Compound & Space group & System & Functional & Result \\
\hline
Ta₄MoW₃N₄ & I4mm & - & PBEsol & mean density of states in a window of roughly ±0.4 eV centred on E_F 0.237 states/eV per atom; energy of mixing ΔE_mix (reference states: TaMoN and TaWN, both in space group P4/nmm) -0.727 meV per atom \\
SrAg₃Ga & I4mm & neutral Gaᵢ defect, supercell of 25 atoms & HISS & mean density of states in a window of roughly ±0.4 eV centred on E_F 0.335 states/eV per atom \\
Ti₃Se₂ & I4/mmm & Cl_Se defect, site fraction 1/10 & HSE06+D3(BJ) & mean density of states in a window of roughly ±0.4 eV centred on E_F 0.353 states/eV per atom \\
ZrTa₂N₄ & Cmcm & neutral Ta_Zr defect, supercell of 42 atoms & HSE06 & mean density of states in a window of roughly ±0.4 eV centred on E_F 0.217 states/eV per atom \\
Ge₂Si₃C₃ & Amm2 & neutral Geᵢ defect, supercell of 32 atoms & r2SCAN & mean density of states in a window of roughly ±0.4 eV centred on E_F 0.161 states/eV per atom \\
PdPt₃Cu₂Al₂ & Fmm2 & - & r2SCAN & mean density of states in a window of roughly ±0.4 eV centred on E_F 0.230 states/eV per atom; G_Hill 77.89 GPa; Hill-averaged Young's modulus 207.4 GPa; energy of mixing ΔE_mix (reference states: Pt₂CuAl and Pd₂CuAl, both in space group Pmmm) -5.450 meV per atom; Poisson's ratio (Voigt–Reuss–Hill average) 0.331; longitudinal sound speed in the polycrystalline material 4.834 km/s \\
CoPtSi & P4/nmm & - & SOGGA11 & mean density of states in a window of roughly ±0.4 eV centred on E_F 0.939 states/eV per atom \\
La₂Au₃Al₄Ge & C222 & - & HSE06 & mean density of states in a window of roughly ±0.4 eV centred on E_F 0.315 states/eV per atom \\
Ta4Ir5 & I4/mmm & Pd substituting for Ir (next to 6 Ir and 6 Ta), 1 in 15 & r2SCAN & mean density of states in a window of roughly ±0.4 eV centred on E_F 0.648 states/eV per atom \\
La2Pd4AgSb3 & C222 & - & optB88-vdW & mean density of states in a window of roughly ±0.4 eV centred on E_F 0.445 states/eV per atom \\
Hf₂Ta₂Se₇Te & Pm & - & BEEF-vdW & mean density of states in a window of roughly ±0.4 eV centred on E_F 0.393 states/eV per atom \\
Ti₆Sn₂Pt & P6̄2m & - & LAK & mean density of states in a window of roughly ±0.4 eV centred on E_F 0.896 states/eV per atom \\